CaGe3 (I4/mmm) by DFT-r2SCAN → width of hyperbolic range 0.00 eV, mean interband ε2 from 800 to 2500 nm 57
monoclinic Tl6SeBr2Cl2 (C2/m, monoclinic) by r2SCAN+rVV10 → nearest neighbours (Tl–Se) 2.98 Å, nearest neighbours (Tl–Cl) 3.02 Å, nearest neighbours (Tl–Br) 3.13 Å